Simulation summary

crystal  symmetry  method  permittivity at 633 nm (ε1)  permittivity at 633 nm (ε2)
TiV5C3  C2/m  r²SCAN  3.9  24
Y$_{5}$Ir$_{4}$Cu  P4/mmm  r²SCAN  -9.3  9.6
LaNiRh$_{2}$Ga$_{4}$  R-3m  r²SCAN  -2.6  15
Ti2GaAl6  C2/m  r²SCAN  0.67  33
W3Pt2N  P4132  r²SCAN  2.3  35
Mg$_{3}$RhSn  Cmcm  r²SCAN  2.7  17
Hf$_{2}$Ir$_{3}$Al  P6$_{3}$/mmc  r²SCAN  -1.8  23
ScHfB$_{4}$  Immm  r²SCAN  10  9.4
CaY$_{2}$Mg  P4mm  r²SCAN  -3.6  15
Y3In  P63/mmc  r²SCAN  -1.3  16
MnHfN$_{2}$  I4$_{1}$/amd  r²SCAN  4.6  3.0
Sr2FeSnO6  Fm-3m  r2SCAN+U  1.3  1.3